Computed values

r²SCAN predicts that Li1 Zn2 (Cmmm) has a volume of 14 Å³/atom.

optB86b-vdW predicts that Be(NH2)2 (I-42d) has a net moment of 0.0 μB/atom.

r²SCAN predicts that Ge1 I4 Li2 (Pnma) has a density of 4.20 g/cm³, an energy above competing phases of 39 meV/atom and a cohesive energy of 2.61 eV/atom.

r²SCAN predicts that Cu1 Nb1 O3 (R3c) has an electronic permittivity of 9.98, a lowest optical vibration at Γ of 49 cm⁻¹, a highest vibration at Γ, with the longitudinal shift of 800 cm⁻¹ and a mean frequency of the polar vibrations of 57 cm⁻¹.

PBE0 gives Ba3LuSb2O9 (Immm) a volume of 15 Å³/atom.

r2SCAN+rVV10, with polar phonons by Feynman's polaron predicts that Ba2 Be1 P2 (Ibam) has a mass of the electrons' large polaron of 0.397 mₑ.

r2SCAN+rVV10 predicts that Ca1 Ge3 Te4 (R3m) has a net moment of 0.0 μB/atom.

r²SCAN gives cubic Laves phase ThOs<sub>2</sub> a Fermi velocity of 2.47 10⁵ m/s.

r²SCAN predicts that O7 V2 Zr1 (P2<sub>1</sub>/c) has a density of 2.75 g/cm³ and a cohesive energy of 6.38 eV/atom. In experiments on O7 V2 Zr1 (cubic, Pa-3), the density is 3.0223 g/cm³ (ceramic, 300 K, XRD Rietveld refinement).

r2SCAN+rVV10 gives Ba1 H2 S1 Se1 (P-1) an energy of formation of -1.0 eV/atom.

r2SCAN+U+rVV10 gives Br2 Cl2 Na2 V1 (Cmmm) a mean electron mass of 3.80 m_e.

r2SCAN+rVV10 predicts that H1 P1 Sr2 (R-3m) has a calculated band gap of 1.7 eV.

r2SCAN, for the best-conducting or the mean polarisation gives Ac1 Se2 Y1 (R3m) a photon energy at which transitions between bands give an ε2 of 1 for the best-conducting or the mean polarisation of 0.36 eV and an energy of the lowest plasmon for the best-conducting or the mean polarisation of 12.23 eV.

PBE predicts that BaCd3In2 (P6/mmm) has an energy of formation of -0.2 eV/atom.

r²SCAN gives H2 Ta1 (P6<sub>3</sub>mc) a highest vibration at Γ, without the longitudinal shift of 1525 cm⁻¹, a lowest optical vibration of 72 cm⁻¹ and a frequency of H in step with its own copies of 1253 cm⁻¹.

DD-r2SCANH with spin-orbit coupling gives Cd1 H6 Ir1 Na1 (F-43m) an excess of the least direct gap over the band gap by DD-r2SCANH of 0.31 eV.

r2SCAN+rVV10 predicts that H2O (Pca21) has an energy of formation of -1.1 eV/atom. In experiments on H2O (ice, P63/mmc), the formation enthalpy is -70.4 kcal/mol, or -1.02 eV/atom (273 K, at 0 C, from gaseous H2 and O2).

HSE06, on the structure from r2SCAN+rVV10, of the electrons alone, at long wavelengths gives Ba2ZrS4 (I4/mmm) a refractive index in HSE06 of 2.453 and a birefringence in HSE06 of 0.102.

r2SCAN+rVV10 gives Pd1 S2 Se2 Zr1 (P-3m1) a density of 5.20 g/cm³, an energy above competing phases of 19 meV/atom and a cohesive energy of 4.70 eV/atom.

HSE06 predicts that Bi1 Cs2 F6 K1 (Fm-3m) has an electronic permittivity of 2.20, a lowest optical vibration at Γ of -62 cm⁻¹ and a highest vibration at Γ, with the longitudinal shift of 459 cm⁻¹.

linear response in PBEsol predicts that shandite-type Pd<sub>3</sub>Pb<sub>2</sub>Se<sub>2</sub> has an electron-phonon coupling λ of 0.69.

r²SCAN predicts that Ba2 Ni1 Si3 (P-62m) has a phonon-limited resistivity at 300 K of 53 μΩ cm.

the Bethe-Salpeter equation (on r2SCAN's bands, from G0W0's gap) gives CsB(OH)<sub>4</sub>·2H<sub>2</sub>O (Cc) (gap: G0W0) a calculated photon energy of the first bright exciton (counted from G0W0's gap) of 8.29 eV.

r²SCAN gives Li2ZnF4 (Cmmm) (remark: without LO-TO splitting) a top optical phonon of 508 cm-1.

r²SCAN predicts that Br4 Pb1 (C2/m) has a volume of 38 Å³/atom.

phonons alone in r2SCAN, at 300 K gives As2 Lu3 Te1 (Immm) a mean free path of electrons at 300 K in r2SCAN of 11.8 nm.

r²SCAN predicts that CdTaS2 (P63/mmc) has a lowest plasma frequency of any direction of 2.44 eV, a highest plasma frequency of any direction of 4.58 eV, a root-mean-square Fermi velocity of 5.22 10⁵ m/s, a resistivity times mean free path of 16.3 10⁻¹⁶ Ω m², a resistivity times mean free path, along the best axis of 12.6 10⁻¹⁶ Ω m² and a resistivity times mean free path, along the worst axis of 39.9 10⁻¹⁶ Ω m².

r2SCAN, averaged at 300 K predicts that Ca1 Cu2 O2 (I4<sub>1</sub>/amd) has a mean hole mass of 1.69 mₑ.

a calculation of effective masses (r2SCAN on HSE06's structure, without spin-orbit coupling) gives As1 Be1 Na1 (P4/nmm) a mean hole mass of 0.36 mₑ, a density-of-states mass of the electrons of 1.70 mₑ, an electron mass in the lightest direction of 0.36 mₑ, an electron mass in the heaviest direction of 1.10 mₑ, an electrons' distance to the next band at their edge of 0.37 eV and a density-of-states mass of the holes of 1.89 mₑ.

r2SCAN+rVV10 gives NeHfCl3 (P63/mmc) a volume of 26 Å³/atom.

PBEsol gives O3-NaScO2 (R-3m) (window: 120 400) a strongest Raman line between 120 and 400 cm⁻¹ of 382 cm⁻¹, a scattering efficiency of the strongest Raman line between 120 and 400 cm⁻¹ of 166.9 10⁻⁹ per cm and steradian, a scattering efficiency of all the Raman lines between 120 and 400 cm⁻¹, longitudinal ones aside of 166.9 10⁻⁹ per cm and steradian, a share of the strongest Raman line between 120 and 400 cm⁻¹ in the spectrum's area of 81 % and a highest vibration at Γ, without the longitudinal shift of 528 cm⁻¹.

the learned potential PET-MAD, at its own relaxed structure and not DFT's predicts that Ge5 I2 Te4 (Pm) has a volume in a learned potential, at its own relaxed structure of 30.61 Å³ per atom, a formation energy in a learned potential, at its own relaxed structures of -0.083 eV per atom and an energy above rivals in a learned potential, at its own relaxed structures of 48 meV per atom.